Calculated properties

crystal  space group  theory  largest atomic moment [μB]  magnetisation [T]  size of the spin polarisation at Fermi level [%]  lead of parallel spins over the best other order [meV per magnetic atom]
Co3 Cu1 Y4  Pmm2, No. 25  DFT-r2SCAN  1.52  0.00  0.00  -26